{"compound": "O2 adsorbed on bare TiN(111), ending in Ti", "system": "coverage 1.08 per nm², reacted: split into 2 × O (on Ti), 1 O-O bond opened", "method": "rev-vdW-DF2", "shortest bond from adsorbate O to surface Ti [Å]": 1.95}